r2SCAN+rVV10 predicts that the reaction Al(tfac)2* + F* + Htfac(g) → Al(tfac)3* + HF(g) (tfac = trifluoroacetylacetonate) at the added Al atom (originally bonded to 5 F) on α-AlF3(01-12) with one extra AlF3 formula unit (1.92 nm² supercell) (remark: not checked against measurements; a state may be metastable) has a reaction energy of ligand uptake of -0.18 eV.